Simulation summary

kagome-staircase Ni3V2O8, Al-on-vanadium substitution, on 1 of 4 sublattice sites
functional: DFT-PBEsol
substitution energy: 1.1 eV

hexagonal GdInO3, Ag-on-In substitution, on 1 of 6 sublattice sites
functional: DFT (r2SCAN)
substitution energy: 4.7 eV

InGa5AlSb7 (space group Cm), Se-on-Sb substitution (site 4 of 7), on 1 of 21 sublattice sites
functional: DFT (LDA)
remark: doubtful: it includes the strain energy of another functional's geometry
substitution energy: -0.1 eV

AgCuSb (space group P4/nmm), Si-on-Sb substitution, on 1 of 8 sublattice sites
functional: DFT (r2SCAN)
substitution energy: 0.6 eV

NbS (space group P-3m1), Li-on-Nb substitution, on 1 of 18 sublattice sites
functional: hybrid DFT (HSE06)
remark: doubtful: it includes the strain energy of another functional's geometry
substitution energy: -1.2 eV

ThIrAl (space group P31m), Fe-on-Ir substitution (next to 3 Al and 6 Th), on 1 of 9 sublattice sites
functional: DFT (r2SCAN)
substitution energy: 2.8 eV

w-BN (space group P63mc), Cl-on-N substitution, on 1 of 36 sublattice sites
functional: hybrid DFT (HSE06)
remark: doubtful: it includes the strain energy of another functional's geometry
substitution energy: 14.1 eV

Mg2La3Au3Sn (space group Amm2), Ag substituting for Mg, 1 in 8
functional: DFT-PBEsol
substitution energy: 0.4 eV

ZrS2I2, Br substituting for I in a sheet, 1 in 12
functional: PET-OMat-S (machine-learned potential)
substitution energy: -0.6 eV

InGaAlN3 (space group Cc), Hg-on-In substitution, on 1 of 6 sublattice sites
functional: PET-OMat-S (machine-learned potential)
substitution energy: 2.7 eV

NiAs-type ScTe, In-on-Sc substitution, on 1 of 18 sublattice sites
functional: DFT-PBEsol
substitution energy: 2.3 eV

Ag2HgBr2I2 (space group C2), Cu-on-Ag substitution (site 1 of 2), on 1 of 10 sublattice sites
functional: BEEF-vdW
remark: doubtful: it includes the strain energy of another functional's geometry
substitution energy: 0.2 eV

Ca5Ir3O12 (space group P-62m), H-on-O substitution (5-fold site), on 1 of 24 sublattice sites
functional: DFT (r2SCAN)
substitution energy: 2.4 eV

NbIrCo4 (space group F-43m), Mn-on-Co substitution, on 1 of 16 sublattice sites
functional: DFT (LDA)
remark: doubtful: it includes the strain energy of another functional's geometry
substitution energy: 0.1 eV

SrSiO3 (space group P-1), K-on-Sr substitution (site 3 of 3), on 1 of 6 sublattice sites
functional: DFT (LDA)
remark: doubtful: it includes the strain energy of another functional's geometry
substitution energy: 5.0 eV

Cd3HgSe2Te2 (space group Amm2), As-on-Te substitution, on 1 of 8 sublattice sites
functional: DFT (r2SCAN)
substitution energy: 1.5 eV